Within HSE06, a Ga vacancy with added 2 H near the interface of amorphous SiO2 on amorphous InGaZnO4 (model 2) (2.4 Å into the amorphous InGaZnO4 from interface 1) (remark: one site in one model; shallow levels aren't counted; the defect moves or rebonds away from this site; includes a wider rearrangement of the stack) is found to have a stable charge with the Fermi level at the VBM of amorphous InGaZnO4 of 3 e and a stable charge with the Fermi level at the CBM of amorphous InGaZnO4 of -1 e.
an O vacancy with added SH near the interface of amorphous Al2O3 on amorphous InGaZnO4 (0.2 Å into the amorphous InGaZnO4 from interface 1) was studied in HISS (remark: one site in one model; shallow levels aren't counted; the passivant doesn't stay bonded at the defect), where its stable charge with the Fermi level at the VBM of amorphous InGaZnO4 equals 4 e and its stable charge with the Fermi level at the CBM of amorphous InGaZnO4 equals 1 e.
Within HSE06, O_i near the a-HfO$_{2}$/a-InGaZnO$_{4}$ interface (interface 1, depth 3.9 Å into a-HfO$_{2}$, CN(Hf) = 3 and CN(O) = 1 for charge +2, CN(Hf) = 3 for charge -2) (remark: one site in one model; shallow levels aren't counted; includes a wider rearrangement of the stack; the defect moves or rebonds away from this site; its depth differs with its charge) is found to have a stable charge with the Fermi level at the VBM of amorphous InGaZnO4 of 2 e and a stable charge with the Fermi level at the CBM of amorphous InGaZnO4 of -2 e.